{"compound": "SrCa3Al4Si4", "space_group": "P-6m2", "method": "isotropic Eliashberg theory in PBEsol", "isotropic Migdal–Eliashberg critical temperature [K]": 8.4}
{"compound": "Sc2LiO3", "space_group": "Cmmm", "method": "isotropic Eliashberg theory in r²SCAN", "isotropic Migdal–Eliashberg critical temperature [K]": 1.9}